Computed values

| Compound | Symmetry | Case | Theory | Volume per atom [A^3/atom] |
|---|---|---|---|---|
| Hf3ZrN4 | Cmmm | +0.5% uniaxial strain along [001] | DFT (PBE) | 12 |